Simulation summary

compound	symmetry	method	remark	result
Nd3NiGaSe7	P63	HSE06	4f levels left out	computed energy band gap 2.3 eV
C17H15BrO2	P21	r2SCAN+rVV10	-	energy separation between the two highest valence bands 0.00 eV